Calculated properties

HSE run on Zn on Si's site near the interface of pseudomorphic Si0.75Ge0.25 on Si(001), depth 2.0 Å in Si0.75Ge0.25 from interface 1, 4 Si nearest neighbours (remark: one site in one model; this method missed its lab check) finished: vertical level above valence band of Si0.75Ge0.25 (charge 0 to -1) = 0.10 eV, relaxation energy after the vertical transition (charge 0 to -1) = 0.05 eV, mass-weighted displacement ΔQ between the charge states (0/-1) = 1.2 amu^½ Å